Simulation summary

At the r2SCAN+rVV10 level, a neutral vacant nickel site (VNi) in orthorhombic NiAg2Cu5 (Pmmm) (32-atom simulation cell, with respect to the elemental phases) shows a formation energy of 1.21 eV.
According to r2SCAN+D3(BJ), neutral antisite arsenic on the aluminum sublattice (AsAl) (next to 3 As and 1 P) in rhombohedral Al3B2P3As2 (R3m) (70-atom simulation cell, with respect to the elemental phases) (remark: doubtful: it includes the strain energy of another functional's geometry) has a formation energy of 2.41 eV.
According to r2SCAN, a neutral vacant lithium site (VLi) in trigonal NaLiBe2P2 (P-3m1) (54-atom simulation cell, with respect to the elemental phases) has a formation energy of 2.58 eV.
At the PET-MAD-S 1.6 (machine-learned potential) level, neutral antisite bismuth on the scandium sublattice (BiSc) (site 2 of 3) in orthorhombic Sc5BiTe4 (Immm) (30-atom simulation cell, with respect to the elemental phases) shows a formation energy of 2.72 eV.
At the r2SCAN+D3(BJ) level, a neutral Ge-on-Cu antisite (site 2 of 4) in Cu9Al2Ge (P4/mmm) (48-atom cell, from the pure elements) shows a formation energy of 0.85 eV.
At the HSE06 level, a neutral La-on-Ga antisite in La5Ga2Sn (I4/mcm) (32-atom cell, from the pure elements) (remark: doubtful: it includes the strain energy of another functional's geometry) shows a formation energy of 1.87 eV.
According to r2SCAN+D3(BJ), a neutral H interstitial in Hf3S4Te2 (P-3m1) (36-atom cell, from the pure elements) has a formation energy of 1.01 eV.
At the HSE06 level, a neutral Sc-on-Cu antisite in ScPdCu (Cmcm) (36-atom cell, from the pure elements) (remark: doubtful: it includes the strain energy of another functional's geometry) shows a formation energy of -0.28 eV.
At the r2SCAN+D3(BJ) level, a neutral vacant niobium site (VNb) (site 3 of 4) in rhombohedral Nb4MoS10 (R3m) (45-atom simulation cell, with respect to the elemental phases) shows a formation energy of 5.71 eV.
According to HSE06, a neutral Si-on-C antisite (site 1 of 2) in Si6C (R3m) (42-atom cell, Si-rich) (remark: doubtful: it includes the strain energy of another functional's geometry) has a formation energy of -0.27 eV.
At the PBEsol level, a neutral vacant palladium site (VPd) (site 1 of 3) in orthorhombic La2Pd4GaAl3 (C222) (30-atom simulation cell, with respect to the elemental phases) shows a formation energy of 1.72 eV.
At the SOGGA11 level, a neutral Sb vacancy (site 1 of 4) in Ga2AlSb3 (Pmm2) (24-atom cell, from the pure elements) (remark: doubtful: it includes the strain energy of another functional's geometry) shows a formation energy of 2.62 eV.
At the PBEsol level, a neutral native germanium interstitial (Ge_i) in orthorhombic HfPtGe (Pnma) (24-atom simulation cell, with respect to the elemental phases) shows a formation energy of 5.75 eV.
According to r2SCAN, neutral antisite antimony on the strontium sublattice (SbSr) in cubic Sr4Sb3 (I-43d) (in the strontium-rich limit, using a cell of 28 atoms) has a formation energy of 4.80 eV.
At the PBEsol level, a neutral vacant lead site (VPb) in trigonal PbSe (P-3m1) (in the lead-rich limit, using a cell of 36 atoms) (remark: doubtful) shows a formation energy of 1.41 eV.
At the r2SCAN+D3(BJ)-ATM level, a neutral vacant aluminum site (VAl) (next to 8 Cu and 4 Ti) in tetragonal TiCu4ZnAl2 (P4/mmm) (32-atom simulation cell, with respect to the elemental phases) (remark: doubtful: it includes the strain energy of another functional's geometry) shows a formation energy of 2.89 eV.